First-principles data

At the DFT-HSE06 level, Sr3BaCl4F4 in I4mm (remark: doubtful) shows a mh* (harmonic average over directions) of 1.175 m₀.

At the AM05 level, Nb5TaZr2O12 in P1 (remark: doubtful: it includes the strain energy of another functional's geometry) shows a mixing enthalpy with respect to R-3 ZrNb3O6 and R-3 ZrTa3O6 of -2.006 meV/atom.

At the r2SCAN-L level, GaZnCu in P-62m shows an electronic density of states near the Fermi level (within about 0.2 eV) of 0.215 states/eV per atom.

At the TM level, Fe4RuHf in F-43m shows a V/N of 13 Å3/atom.